1. AuSe in C2/m: r2SCAN cohesive energy 3.09 eV per atom
2. RbBiGeS4 in P21/c: optB86b-vdW lattice constant a 6.579 Å, lattice constant b 6.777 Å, lattice constant c 17.813 Å, cell angle β 108.44 degrees